Simulation summary

When the gas-phase dissociative electron attachment e⁻ + MoCpH → MoCp⁻ + H is calculated with PBE0-D3(BJ)//ωB97X-D3(BJ) (remark: not checked against measurements; a ground state's spin is unsure), the thermochemical threshold energy at 0 K is 2.03 eV.
We ran CCSD(T)//ωB97X-D3(BJ) on non-resonant production of the Pd⁺/O⁻ ion pair by electron impact on gaseous PdO (remark: not checked against measurements; includes a large, rough spin-orbit shift) and found that its thermochemical threshold energy at 0 K is 9.15 eV.
When the gas-phase dissociative electron attachment e⁻ + MoO2(OMe) → MoO2⁻ + OCH3 is calculated with ωB97M-V//ωB97X-D3(BJ) (remark: not checked against measurements), the thermochemical threshold energy at 0 K is 2.28 eV.
We ran ωB97M-V//ωB97X-D3(BJ) on the gas-phase dissociative ionization e⁻ + TaF5(PMe3) → TaF5 + PMe3⁺ + 2 e⁻ (remark: not checked against measurements) and found that its thermochemical threshold energy at 0 K is 9.05 eV.
We ran PBE0-D3(BJ)//ωB97X-D3(BJ) on the gas-phase dissociative ionization e⁻ + SiH(OMe)3 → Si(OMe)3 + H⁺ + 2 e⁻ (remark: not checked against measurements) and found that its thermochemical threshold energy at 0 K is 17.55 eV.
We ran ωB97M-V//ωB97X-D3(BJ) on the gas-phase dissociative ionization e⁻ + SnCl3(NEtMe) → SnCl2(NEtMe)⁺ + Cl + 2 e⁻ (remark: not checked against measurements) and found that its thermochemical threshold energy at 0 K is 11.21 eV.
When the gas-phase dissociative electron attachment e⁻ + SnH3(OMe) → SnH2(OMe)⁻ + H is calculated with PBE0-D3(BJ)//ωB97X-D3(BJ) (remark: not checked against measurements), the thermochemical threshold energy at 0 K is 0.88 eV.
We ran r²SCAN-D4//ωB97X-D3(BJ) on the gas-phase ion-pair formation e⁻ + In(MeCp)Me → In(MeCp)⁺ + CH3⁻ + e⁻ (remark: not checked against measurements; a structure keeps a stray imaginary mode) and found that its thermochemical threshold energy at 0 K is 7.82 eV.